Calculated properties

compound; system; theory; remark; result
bare α-Al2O3(0001); recoil ejection of O from the surface, kick 25° from the outward normal at a random open azimuth to the O atom, which has 3 O-Al bonds to the surface and lies 0.14 Å below the highest atom, 1.37 nm² cell at 0 K; r2SCAN molecular dynamics; not checked against measurements; "outward kinetic energy of escaped oxygen (estimated, 14.09 eV recoil) 0.02 eV; outward kinetic energy of escaped oxygen (estimated, 14.86 eV recoil) 1.07 eV"
fluorinated monoclinic ZrO2(-111) at a coverage of 18.0 F nm⁻²; recoil ejection of O from the surface, PKA: O with 3 O–Zr bonds to the surface, depth from topmost atom: 1.89 Å, direction: outward normal, cell: 1.33 nm², temperature: 0 K; r2SCAN molecular dynamics; not checked against measurements; "outward kinetic energy of escaped oxygen (estimated, 11.11 eV recoil) 0.33 eV; outward kinetic energy of escaped oxygen (estimated, 13.61 eV recoil) 3.21 eV"
α-quartz SiO2(0001) with 9.7 F per nm²; recoil ejection of O from the surface, kick along the outward normal to the O atom, which has 2 O-Si bonds to the surface and lies 1.87 Å below the highest atom, 1.44 nm² cell at 0 K; r2SCAN molecular dynamics; not checked against measurements; "outward kinetic energy of escaped oxygen (estimated, 12.62 eV recoil) 0.20 eV; outward kinetic energy of escaped oxygen (estimated, 13.62 eV recoil) 1.75 eV"